PET-OMat-S (machine-learned potential) predicts that Na2TlAsSe4 (No. 121) has a C11 of 36.10 GPa, a C12 of 14.89 GPa, a C13 of 12.88 GPa, a C33 of 20.41 GPa and a C44 of 7.83 GPa.
PET-MAD-S 1.6 (machine-learned potential) gives Au2Cd3 (R-3m) (remark: doubtful: it relaxed to a cell whose proportions differ from the given one's by over 8%) a C11 of 61.03 GPa, a C12 of 68.22 GPa, a C13 of 77.77 GPa, a C33 of 150.7 GPa and a C44 of 22.25 GPa.
MACE-MPA-0 (machine-learned potential) predicts that Na2GeTeO6 (No. 148) has a C11 of 255.8 GPa, a C12 of 97.11 GPa, a C13 of 60.95 GPa, a C33 of 246.8 GPa and a C44 of -399.3 GPa.
PBEsol predicts that PdSnF6 (No. 148) (remark: doubtful: the cell is unstable against strain in DFT) has a C11 of 10.64 GPa, a C12 of 4.15 GPa, a C13 of 10.41 GPa, a C33 of 43.32 GPa and a C44 of -6.44 GPa.
PET-OMAD-S (machine-learned potential) predicts that MgSnHg2S4 (No. 121) (remark: doubtful: the cell is unstable against strain in DFT) has a C11 of 60.53 GPa, a C12 of 52.28 GPa, a C13 of 46.59 GPa, a C33 of 55.79 GPa and a C44 of -36.44 GPa.
PET-OMat-S (machine-learned potential) predicts that PbHg2ZnTe4 (P-4m2) has a C11 of 47.23 GPa, a C12 of 16.72 GPa, a C13 of 28.60 GPa, a C33 of 46.94 GPa and a C44 of -66.12 GPa.
PET-OMat-S (machine-learned potential) predicts that La2InTe (No. 123) has a C11 of 60.39 GPa, a C12 of 65.11 GPa, a C13 of 10.95 GPa, a C33 of 110.5 GPa and a C44 of 7.86 GPa.
PET-OMat-S (machine-learned potential) predicts that Mg2Sc2Pt4B (No. 139) (remark: doubtful: the cell is unstable against strain in DFT) has a C11 of 116.9 GPa, a C12 of 131.6 GPa, a C13 of 99.66 GPa, a C33 of 176.8 GPa and a C44 of 6.55 GPa.
PBEsol gives Mo2Zn2C (No. 194) (remark: doubtful: the cell is unstable against strain in DFT) a C11 of 206.1 GPa, a C12 of 52.41 GPa, a C13 of 102.3 GPa, a C33 of 220.5 GPa and a C44 of -156.2 GPa.
PBE0-1/3+SOC predicts that NaBrF2 (No. 194) (remark: doubtful: the cell is unstable against strain in DFT) has a C11 of 38.04 GPa, a C12 of 12.94 GPa, a C13 of 19.26 GPa, a C33 of 73.76 GPa and a C44 of -3.13 GPa.
PET-OMAD-S (machine-learned potential) predicts that Ca2AgAlTe4 (No. 121) has a C11 of 36.21 GPa, a C12 of 32.15 GPa, a C13 of 31.63 GPa, a C33 of 47.76 GPa and a C44 of -9.52 GPa.
PBEsol predicts that NaLaHfO4 (No. 129) (remark: doubtful: the cell is unstable against strain in DFT) has a C11 of 181.0 GPa, a C12 of 36.82 GPa, a C13 of 93.27 GPa, a C33 of 156.9 GPa and a C44 of -54.22 GPa.
PBEsol gives KRb2ScCl6 (No. 148) a C11 of 28.74 GPa, a C12 of 16.00 GPa, a C13 of 10.62 GPa, a C33 of 21.60 GPa, a C44 of 3.60 GPa and a highest phonon frequency at q = 0 for the cell used in the calculation of 290.2 1/cm.
PET-OMAD-S (machine-learned potential) gives TiTaSi (No. 129) (remark: doubtful: the cell is unstable against strain in DFT) a C11 of 164.5 GPa, a C12 of 188.0 GPa, a C13 of 86.76 GPa, a C33 of 322.7 GPa and a C44 of 61.10 GPa.
PBEsol predicts that ordered LuCl1.5I1.5 (No. 174) has a C11 of 3.96 GPa, a C12 of 6.63 GPa, a C13 of 11.71 GPa, a C33 of 92.19 GPa and a C44 of 12.46 GPa.
PET-MAD-S 1.6 (machine-learned potential) predicts that NaCuF2 (No. 194) has a C11 of 98.48 GPa, a C12 of 60.16 GPa, a C13 of 59.33 GPa, a C33 of 117.0 GPa and a C44 of -53.88 GPa.
SevenNet-0 (machine-learned potential) gives LaAu2ZnSi2 (No. 164) a C11 of 137.1 GPa, a C12 of 119.2 GPa, a C13 of 83.23 GPa, a C33 of 116.4 GPa and a C44 of -3.70 GPa.
PBEsol predicts that sodium aluminum iodide (NaAlI4) (No. 82) has a C11 of 5.22 GPa, a C12 of 3.53 GPa, a C13 of 4.73 GPa, a C33 of 5.52 GPa and a C44 of 0.92 GPa.
PBEsol predicts that NiAg2Si (I-4m2) (remark: doubtful: the cell is unstable against strain in DFT) has a C11 of -215.9 GPa, a C12 of 511.1 GPa, a C13 of 145.2 GPa, a C33 of 168.8 GPa and a C44 of 20.59 GPa.
GAM predicts that PtIrAl2 (No. 225) (remark: doubtful: the cell is unstable against strain in DFT) has a C11 of 165.1 GPa, a C12 of 212.1 GPa and a C44 of 134.3 GPa.
PET-OMAD-S (machine-learned potential) predicts that CaGaSiN (No. 129) has a C11 of 88.80 GPa, a C12 of 59.22 GPa, a C13 of 62.85 GPa, a C33 of 169.5 GPa and a C44 of -102.9 GPa.
PBEsol gives indium metal (In) (No. 223) (remark: doubtful: the k-mesh, or the interpolation on it, may be too coarse) a C11 of 64.62 GPa, a C12 of 37.06 GPa and a C44 of -9.51 GPa.
PET-MAD-S 1.6 (machine-learned potential) gives La2InAl (P4/mmm) (remark: doubtful: it relaxed to a cell whose proportions differ from the given one's by over 8%) a C11 of 40.44 GPa, a C12 of 62.05 GPa, a C13 of 40.91 GPa, a C33 of 39.85 GPa and a C44 of 30.62 GPa.
MACE-MPA-0 (machine-learned potential) predicts that Ca3PtO4 (No. 139) has a C11 of 265.8 GPa, a C12 of 106.5 GPa, a C13 of 9.83 GPa, a C33 of 142.5 GPa and a C44 of -28.47 GPa.